Calculated properties

DFT-LDA predicts that NbWMo2 [Imm2] has an electronic density of states near the Fermi level (within about 0.2 eV) of 0.477 states/eV per atom and an avg. Fermi velocity vF of 7.282 10⁵ m/s.

HSE06 hybrid DFT gives YAl2 intermetallic [P63/mmc] a mean atomic volume of 20 Å³/atom.

vdW-DF3-opt1 gives Si4Ge3Sn [R3m] a formation energy of 0.1 eV per atom.

DFT (PBEsol) predicts that beryllium cadmium zinc telluride (Be3CdZn3Te7) [R3m] has an elastic Debye temperature θD of 242.7 K.

DFT (PBEsol) gives Cu2Ag2In intermetallic [Cm] an electronic density of states near the Fermi level (within about 0.4 eV) of 0.278 states/eV per atom, a highest Gamma-point phonon wavenumber of the calculated cell of 185.3 cm⁻¹ and an enthalpy of mixing ΔH_mix from the I4/m end members Ag4In and Cu4In of 55.70 meV/atom.

DFT (PBEsol) gives akimotoite (MgSiO3) [R-3] a compression modulus of 202 GPa. In experiments on MgSiO3 (R-3), the bulk modulus is 210 GPa (akimotoite, isothermal, from P-V-T fit).

DFT (PBEsol) predicts that CaSF6 [C2] has a formation energy of -2.4 eV per atom.

HISS predicts that Ruddlesden-Popper Sr3Fe2O6 [I4/mmm] (+3% shear strain between [001] and [110]) (remark: not the ground state) has a total magnetic moment per atom of 0.9 μB per atom.

DFT (PBEsol) predicts that Hf2WPd intermetallic [P4/mmm] (+4.5% uniaxial strain along [110], other dimensions held) has a softest optical mode frequency at q = 0 (negative if unstable) of 80.39 cm⁻¹.

r²SCAN+rVV10 predicts that SnMgSeTe [P63mc] has a density ρ of 4.650 g/cc, an average nearest-neighbor distance of 2.743 angstrom, an a of 4.220 angstrom, a lattice parameter c of 16.19 angstrom and a mean Mg-site bond distance (CN = 3) of 2.541 angstrom.

r2SCAN meta-GGA gives TaIrRuAl intermetallic [R3m] a formation energy of -0.7 eV per atom.

r2SCAN meta-GGA gives indium gallium aluminum nitride (InGaAlN3) [P3m1] a CBM effective mass of 0.16 m_0.

r2SCAN meta-GGA gives CsAgO2 [C2/c] a mean atomic volume of 25 Å³/atom.

r2SCAN meta-GGA gives Be2SSe [P-4m2] a softest optical mode frequency at q = 0 (negative if unstable) of 192.6 cm⁻¹, a lattice thermal conductivity (κxx + κyy + κzz)/3 at 300 K of 78.25 W m⁻¹ K⁻¹, a lattice thermal conductivity perpendicular to the c axis at 300 K of 85.44 W m⁻¹ K⁻¹, a c-axis lattice thermal conductivity at 300 K of 63.87 W m⁻¹ K⁻¹ and an average lattice thermal conductivity of the isotopically pure crystal at 300 K of 99.50 W m⁻¹ K⁻¹.

r²SCAN+D3(BJ) predicts that InGa3TeSe2S [Cm] has an average nearest-neighbor distance around In (CN = 4) of 2.594 angstrom and an average nearest-neighbor distance around Ga (CN = 4) of 2.502 angstrom.

r2SCAN meta-GGA gives titanium niobium molybdenum nitride (TiNb2Mo2N5) [P3m1] a formation energy of -1.0 eV per atom.